HSE12s run on AuTi3 (P4/mmm, tetragonal), +2% biaxial strain in the (001) plane, other dimensions held finished: calculated band gap = 0.0 eV [lab value: unstrained AuTi3 (A15, Pm-3n): band gap 0 eV (a metal, no gap)]